Simulation summary

compound & symmetry & theory & remark & effective mass of electrons [mₑ] \\
\hline
Sn3Si2GeN8 & Cm & DFT-PBEsol & - & 0.25 \\
Ag₂BGaS₄ & I4̄, no. 82 & HISS & - & 0.24 \\
cesium indium bismuth iodide (Cs₂InBiI₆) & R3, no. 146 & DFT (r2SCAN) & doubtful & 0.16 \\
calcium aluminum bismuth oxide (Ca₂AlBiO₆) & P2₁/c, no. 14 & DFT-PBEsol & - & 0.70 \\
O₆SnSrTe & P312, no. 149 & SCAN+rVV10 & - & 0.42 \\
AlPSe₃ & R3, no. 146 & rVV10 & - & 0.32 \\
Li2MgSnSe4 & Pc & DFT-PBEsol & - & 0.29 \\
Al₅As₂GaNP₃ & Pm, no. 6 & DFT (r2SCAN) & - & 0.23 \\